## CH$_3$N(CH$_3$)CH$_2$CHN(CH$_3$)CH$_3$(ads) on Ni(111)
rev-vdW-DF2 results
shortest bond from adsorbate N to surface Ni: 2.03 Å
shortest bond from adsorbate C to surface Ni: 1.97 Å
longest C-N bond length within the adsorbate: 1.50 Å
C-C bond length within the adsorbate: 1.52 Å

## N2 adsorbed on Al/Ni-terminated NiAl(110)
rev-vdW-DF2 results
shortest bond from adsorbate N to surface Ni: 1.85 Å
N-N bond length within the adsorbate: 1.12 Å